According to DFT (r2SCAN), CaLaPdPt in Amm2 has a colour CIELAB (L*) of 73, a colour CIELAB (a*) of -1, a colour CIELAB (b*) of 0.00 and a colour CIELAB (C*) of 1.